Calculated properties

## Ga2InTe2Se (Cm)
r2SCAN+rVV10 results
effective mass of electrons: 0.21 m0

## RbNaZn2As2 (P-3m1)
DFT-PBEsol results
effective mass of electrons: 0.04 m0

## MgGeO3 (C2/m)
DFT-PBEsol results
effective mass of electrons: 0.34 m0

## Li2CsSeCl (I4mm)
DFT (LDA) results
effective mass of electrons: 0.50 m0

## Fr2TlInBr6 (Fm-3m)
DFT-r2SCAN results
effective mass of electrons: 0.32 m0

## Al2In2GaN5 (R-3m)
TPSS results
effective mass of electrons: 0.18 m0

## Cs2KAt3 (P-3m1)
DFT (LDA) results
effective mass of electrons: 0.26 m0

## CaB2O4 (Cccm)
HISS+SOC results
effective mass of electrons: 1.13 m0

## Ba2SrCdS4 (barium strontium cadmium sulfide) (Cmmm)
DFT (LDA) results
effective mass of electrons: 0.20 m0

## Cd2I3Cl3 (C2)
DFT-PBEsol results
effective mass of electrons: 1.17 m0

## YSO (Cmce)
DFT-r2SCAN results
remark: doubtful
effective mass of electrons: 0.54 m0

## Li5PS (P4/mmm)
DFT-r2SCAN results
effective mass of electrons: 0.51 m0